MnAl2Ge (Cmcm), (001) surface, 11.8 Å film / PBEsol / net spin moment: 0.10 μ_B/atom
CrMnTiO6 (P312) / MS2 (remark: not the ground state; doubtful: it includes the strain energy of another functional's geometry) / formation enthalpy: -2.42 eV/atom